Relaxed structures from a DFT study of the aqueous cleavage of the Hf-O bond of HfF3-OSi(OH)3 (a cluster model of a silicate of Hf) by acid hydrolysis with H3O⁺; 3 further explicit waters, hydrolysis

They can include metastable forms and fragments. Learned potentials proposed many of the starting structures.

The reactants' complex (3 F, 12 H, 1 Hf, 8 O and 1 Si atoms, charge +1, singlet), relaxed in B3LYP-D4 in a continuum of water:
25
pbc="F F F"
O -2.082 1.318 1.806
Si -2.021 0.632 0.337
O -2.556 -0.914 0.279
O -2.862 1.506 -0.736
O -0.43 0.45 -0.106
Hf 1.339 -0.637 1.038
F 3.281 -0.372 1.355
F 0.198 -0.013 2.548
F 1.697 -2.291 2.079
O 0.263 0.275 -2.63
O -0.137 -2.185 0.275
O 1.756 1.609 0.897
O 2.08 -0.914 -1.047
H -1.391 1.013 2.428
H -3.43 -1.178 0.606
H -2.789 2.473 -0.75
H 0.513 1.085 -3.105
H -0.243 0.467 -1.094
H 2.993 -0.637 -1.232
H -1.096 -1.952 0.226
H -0.073 -3.046 0.721
H 1.15 2.188 0.407
H 2.661 1.908 0.715
H 1.516 -0.577 -1.792
H -0.337 -0.206 -3.223
